DFT-r2SCAN predicts that the (101) surface of tetragonal ScZr5Ru4 (space group P4/mmm) (12.7-Å-thick slab) has an average nearest-neighbor distance ⟨dNN⟩ of 2.745 angstrom, a slab thickness between the outermost nuclei of 11.97 angstrom and a minimum atomic pair distance r_min of 2.484 angstrom.

DFT-PBEsol predicts that La2ScZn (space group P4mm) has a density of states within about 0.2 eV of the Fermi energy of 1.223 states/eV per atom, a ⟨vF⟩ of 2.849 10⁵ m/s, a Hill-averaged shear modulus GH of 26.75 GPa, a Young's modulus E in the Hill approximation of 65.18 GPa, an elastic tensor component C11 of 76.98 GPa and an elastic tensor component C12 of 18.92 GPa.

DFT-r2SCAN gives O replacing C in tetragonal YCoC (space group P4_2/mmc) (1-in-8 replacement) an a-axis lattice constant of 3.633 angstrom, a unit-cell parameter c of 6.857 angstrom, a doped-site bond distance d_avg, averaged over the 2 nearest neighbours of 1.890 angstrom and a relative variation of the volume per atom of -0.844 %.

SOGGA predicts that Sb replacing Po in hexagonal TiPo (space group P6_3/mmc) (1-in-18 replacement) (remark: doubtful: it includes the strain energy of another functional's geometry) has an energy of substitution of 0.2 eV.

GAM predicts that In3Bi3Te2Se4 (space group P1) has a conduction-band effective mass of 0.68 m_e.

DFT-r2SCAN gives the (10-10) surface of hexagonal ThIrAl (space group P-62m) (6.2-Å-thick slab) a work function Φ of 2.7 eV.

DFT-HSE06 predicts that the (110) surface of tetragonal Pt3CuAl2 (space group P4/mmm) (8.0-Å-thick slab) has a work function Φ of 5.0 eV.

MACE-MPA-0 (machine-learned potential) gives orthorhombic CdHgOSe (space group Pca2_1) an average volume per atom of 23 Å³ per atom.

MACE-MPA-0 (machine-learned potential) gives hexagonal Cu6InSn (space group P-6m2) a Hill-averaged shear modulus GH of 34.37 GPa, a Young's modulus E in the Hill approximation of 93.02 GPa, an elastic tensor component C11 of 140.9 GPa, an elastic tensor component C12 of 84.27 GPa, an elastic tensor component C13 of 82.88 GPa and an elastic tensor component C33 of 172.2 GPa.

PET-MAD-S 1.6+D3(BJ) (machine-learned potential) gives a neutral Se interstitial in Zr2Pt3S5Se5 (space group P3m1) (45-atom cell, from the pure elements) a formation enthalpy of 1.7 eV.

r²SCAN+D3(BJ)-ATM predicts that S replacing P in tetragonal AcZnPO (space group P4/nmm) (1-in-8 replacement) (remark: doubtful) has an energy of substitution of -0.5 eV.

DFT-r2SCAN gives the (11-20) surface of CuCoS2 (space group R-3m) (5.0 Å film) a theoretical band-gap energy of 0.0 eV.

DFT-r2SCAN gives a (100)-oriented slab of RuRh8 (parent-cubic {110} orientation, thickness of about 8 Å, with replacement of the outermost rhodium by cobalt) a net magnetization of 0.9 μB per atom.

DFT-PBEsol predicts that a neutral Rh-on-Co antisite in SrRhCoSi2 (space group I-4m2) (25-atom cell, from the pure elements) has a formation enthalpy of -1.0 eV.

DFT-PBEsol predicts that a neutral N vacancy (site 4 of 6) in trigonal Hf3Ti2VN6 (space group P3m1) (48-atom supercell) has a near-EF spin polarization of 1.33 %, a total spin magnetic moment of the cell of 0.339 Bohr magnetons and a highest spin magnetic moment among all atomic sites of 0.598 Bohr magnetons.

PBEsol+D3(BJ) gives an ultrathin sheet of orthorhombic ZnSbI (space group Cmcm) (2L) a theoretical minimum direct energy gap of 0.591 eV.

DFT (LDA) predicts that a neutral Zr-on-Y antisite (site 2 of 2) in rhombohedral Y2MnZrS6 (space group R3) (30-atom supercell) has a total spin magnetic moment of the cell of 14 Bohr magnetons and a highest spin magnetic moment among all atomic sites of 4.390 Bohr magnetons.

RS-DDH predicts that Te substituting for Cl (site 1 of 2) in KNa2YCl6 (space group R3) (1 in 18) (remark: doubtful) has a theoretical largest spacing between adjacent energy levels near the Fermi level of 3.380 eV.

r²SCAN+rVV10 gives vanadium replacing Hg in cinnabar (mercury sulfide) (space group P3_221) (1-in-12 replacement) a unit-cell parameter c of 9.583 angstrom, a doped-site bond distance d_avg, averaged over the 2 nearest neighbours of 2.479 angstrom and a relative variation of the volume per atom of -3.676 %.

DFT-r2SCAN gives In replacing Pb in cubic Ba4ScPb3O12 (space group Im-3m) (1-in-6 replacement) a density of states within about 0.4 eV of the Fermi energy of 0.704 states/eV per atom.

DFT-r2SCAN gives Au replacing Pt in tetragonal BaPtSi3 (space group I4mm) (1-in-5 replacement) an energy of substitution of 1.2 eV.

HSE12s predicts that the (11-20) surface of rhombohedral Cd3Zn2S2Te3 (space group R3m) (8.5-Å-thick slab) has a theoretical band-gap energy of 2.4 eV.

TASK predicts that a neutral Cl-on-Au antisite in tetragonal Rb2CuAuCl6 (space group I4/mmm) (40-atom supercell) (remark: doubtful) has a highest spin magnetic moment among all atomic sites of 0.295 Bohr magnetons.

DFT-r2SCAN gives neutral H in an interstitial position in tetragonal BaPt2Zn2 (space group I4/mmm) (25 atoms per supercell, pure elements as reference) a formation enthalpy of -0.3 eV.

PET-OMAD-S+D3(BJ) (machine-learned potential) predicts that a neutral Cd vacancy (site 1 of 4) in monoclinic Cd4ZnS4Te (space group Cm) (30 atoms per supercell, pure elements as reference) has a formation enthalpy of 2.5 eV.

r²SCAN0 gives fluorite calcium fluoride an E_onset (α = 10 μm⁻¹) of 11.07 eV, a R(589 nm) of 2.993 %, an index of refraction at 589 nm of 1.418, a 589 nm extinction coefficient of 0.000, an index of refraction at 193 nm of 1.473 and a 193 nm extinction coefficient of 0.000. As measured, it has a refractive index of 1.434 (average index).

DFT-PBEsol predicts that the (100) surface of tetragonal ordered PbS0.8Se0.2 (space group I4/m) (9.4-Å-thick slab) has an ionization potential (IP) of 4.5 eV.

DFT-PBEsol gives tetragonal YAgSe2 (space group P-42_1m) a formation energy from the elements of -1.2 eV/atom.

DFT (LDA) predicts that trigonal Hf5ZrC4N2 (space group P3m1) has a density of states within about 0.4 eV of the Fermi energy of 0.180 states/eV per atom.

DFT-HSE06 gives monoclinic NaGeF2Br (space group P2_1/m) an average distance from Ge to its 4 nearest neighbors of 2.234 angstrom.

DFT (LDA) predicts that hexagonal SrAuAg (space group P-6m2) has a density of states within about 0.2 eV of the Fermi energy of 0.307 states/eV per atom, a ⟨vF⟩ of 8.375 10⁵ m/s, a Hill-averaged shear modulus GH of 23.32 GPa, a Young's modulus E in the Hill approximation of 61.80 GPa, an elastic tensor component C11 of 121.3 GPa and an elastic tensor component C12 of 78.47 GPa.

HSE12 gives a neutral Mn vacancy in cubic MnPd7 (space group Fm-3m) (32-atom supercell) (remark: not the ground state) a density of states within about 0.4 eV of the Fermi energy of 0.439 states/eV per atom, a near-EF spin polarization of -69.32 % and a highest spin magnetic moment among all atomic sites of 4.518 Bohr magnetons.